Calculated properties

Formula; System; Theory; Remark; Sc 2p binding energy shift with respect to the corresponding site in the pristine bulk [eV]; Sc 2p binding energy minus its site-averaged value in the defect-free lattice [eV]
cubic Sc2O3; vacant O site, charge 0, atom: Sc with 5 O at 2.07 to 2.15 Å, 2.2 Å from the defect; PBEsol ΔSCF on r²SCAN geometries; such values missed their lab check, which had only other elements; -1.15; -1.17